DFT results

crystal	case	method	remark	result
gaseous HCS⁺	singlet, cation of: thioformyl radical	ωB97X-D3(BJ)	-	harmonic frequency ω_1 (of 4 modes, lowest first) 837 cm-1; harmonic frequency ω_2 (of 4 modes, lowest first) 838 cm-1; harmonic frequency ω_3 (of 4 modes, lowest first) 1514 cm-1; harmonic frequency ω_4 (of 4 modes, lowest first) 3288 cm-1
Si$_{42}$C$_{10}$O$_{64}$ model of amorphous silicon oxycarbide containing 9 at.% carbon and no hydrogen	reaction Si-C + HF → Si-F + H-C of one molecule with one Si-C bond, at one 2.05 Å bond picked for a low transition state, with the attacked Si bonded to 2 O and 2 C, and the leaving C to 4 Si at angles of 100°, 101° and 113° to the bond, with the molecule beside it, before it reacts	r²SCAN+rVV10	the glass is a bond-switching model	net atomic charge on the attacked Si (Bader) 2.95 e; net atomic charge of the leaving C from Bader analysis -2.66 e; partial charge (Bader) on the molecule's F -0.78 e; q$_{Bader}$(transferred H) 0.75 e
gas-phase DEA reaction InOCl + e⁻ → InO⁻ + Cl	-	CCSD(T)//ωB97X-D3(BJ)	not checked against measurements	0 K thermochemical threshold energy 0.88 eV
the reaction Mo((CH3)3CN)2(N(CH3)2)2(NH)* → Mo((CH3)3CN)2(HN(CH3)2)(N(CH3)2)N* on Mo/N-terminated β-Mo2N(001)	-	harmonic transition-state theory on optB88-vdW//rev-vdW-DF2	the same calculation in rev-vdW-DF2 missed its lab check on barriers; further bonds break past the saddle	log10 of the rate constant of the forward reaction in s⁻¹ at 200 °C 3.6; log10 of the rate constant of the forward reaction in s⁻¹ at 300 °C 5.2; log10 of the rate constant of the forward reaction in s⁻¹ at 400 °C 6.3; log10(k_−1/s⁻¹), reverse step, T = 300 °C 6.7
gas-phase ion-pair formation e⁻ + MoEtCl → MoCl⁻ + C2H5⁺ + e⁻	-	B2GP-PLYP-D3(BJ)//ωB97X-D3(BJ)	not checked against measurements; a ground state's spin is unsure	0 K thermochemical threshold energy 9.54 eV
α-cristobalite SiO2(101) with 4.9 single silanols per nm²	etch step (*O)2SiF2 + HF(g) + H2O(g) → (*O)SiF3 + *OH + H2O(g) (HF breaking the Si-O back bond, with H2O as the proton's relay; once the site has reacted with 1 HF), 1.63 nm² cell	transition-state theory on HSE06-D3(BJ)//r²SCAN+rVV10	r2SCAN+rVV10 missed its lab check on barriers; the products lie above the transition state; the saddle may be that of another motion	log10 of the rate constant (s⁻¹) from the adsorbed state at 25 °C -2.9; log10 of the rate constant (s⁻¹) from the adsorbed state at 250 °C 3.8; log10 of the rate constant (s⁻¹) from the adsorbed state at 600 °C 7.4
gas-phase dissociation CoCl2(py) → CoCl2 + pyridine	py: pyridine	ωB97M-V//ωB97X-D3(BJ)	not checked against measurements	bond dissociation energy at 0 K 1.29 eV
amorphous InGaZnO$_{4}$ with a low mass density of 5.24 g cm⁻³	Zn atom (bonded to 5 O; to 4 O without the defect; 2.76 Å from the defect) at an O vacancy (charge +2; the missing O was bonded to 1 In, 1 Ga and 1 Zn; nearest metals In at 1.8 Å, Zn at 2.1 Å, Ga at 2.5 Å, Zn at 2.8 Å and Zn at 3.1 Å)	DFT-r2SCAN	such values missed their lab check; a learned potential made the glass; includes a lasting rearrangement of the glass	electric quadrupole interaction constant C_Q(⁶⁷Zn) 21.2 MHz; η$_{Q}$ 0.29